DFT results

| Compound | Symmetry | System | Theory | Result |
|---|---|---|---|---|
| NiRh2InC | P4/mmm, No. 123 | - | DFT (r2SCAN) | unscreened Drude plasma frequency ħω_p 3.40 eV; smallest principal value of unscreened ħω_p 3.26 eV; lowest bulk plasmon energy 15.27 eV; absorptance averaged over the solar spectrum in the opaque limit 48 %; T_vis of a 10 nm film 29 %; width of the hyperbolic region 0.00 eV |
| BaPt2SnBi | P2_1/m, No. 11 | Mössbauer signal from 119Sn nuclei | r²SCAN+rVV10 | Sn Mössbauer isomer shift with respect to CaSnO3 or SnO2 1.72 mm/s; ΔE_Q(Sn) 0.68 mm/s; main component V_zz of the EFG tensor at Sn -7.73 ×10²¹ V/m²; EFG asymmetry (Sn) 0.58 |
| MgPdAg | P63/mmc | - | DFT (r2SCAN) | CIELAB lightness L* 83; a* value 14; CIE b* 13; chroma in the CIE L*a*b* colour space 19 |
| Sr3Ag2Al4 | C2/m, No. 12 | - | DFT (r2SCAN) | calculated band gap 0.0 eV |
| C13H11AgClN3 | P-1, No. 2 | - | r²SCAN+rVV10 | conduction-band effective mass 7.30 m₀ |
| Y2Ni2Zn | C2/c, No. 15 | - | DFT (r2SCAN) | ε″ (interband, 0.5 eV) 78; ε″ (interband, 0.75 eV) 58; ε″ (interband, 1 eV) 40; ε″ (interband, 1.25 eV) 32; ε″ (interband, 1.5 eV) 25; ε″ (interband, 2 eV) 19 |
| Cs2Ge4O7 | P-3m1, No. 164 | - | DFT (r2SCAN) | DOS effective mass m_d* of the conduction band 1.4 m₀; effective density of states at the conduction band edge at 300 K 4e+19 cm^-3; energy separation to the next conduction band 0.37 eV; hole eff. mass 5.7 m₀; density-of-states mass m_d* for holes 17 m₀; effective density of states in the valence band at 300 K 1.8e+21 cm^-3 |
| VCrRh6 | P-6m2, No. 187 | - | DFT (r2SCAN) | bulk modulus K 257 GPa |
| Cu3AsTe4 | Pmn21 | - | hybrid DFT (HSE06) | calculated band gap 0.0 eV |
| Bi3(Se2O5)(SeO3)3F | P2_1, No. 4 | - | hybrid DFT (HSE06) | calculated minimum vertical gap between the valence and conduction bands 4.88 eV; bandgap calculated with spin–orbit coupling (SOC) 4.23 eV; calculated minimum vertical band gap in the presence of SOC 4.23 eV |
| KPuTe4 | P4/nbm, No. 125 | - | r²SCAN+rVV10 shifted to the HSE06 gap | long-wavelength refractive index 3.12; clamped-ion dielectric permittivity ε(∞) 9.74; index of refraction n for 589 nm light 3.63; long-wavelength refractive-index anisotropy 0.991; refractive-index anisotropy at 589 nm 1.513; photon energy hν at the 1 per micron onset of direct absorption 1.24 eV |
| TlCu2Te2 | I4/mmm, No. 139 | - | DFT (r2SCAN) | reflectivity at 450 nm 44 %; reflectivity at 550 nm 35 %; reflectivity at 633 nm 28 %; reflectivity at 650 nm 26 % |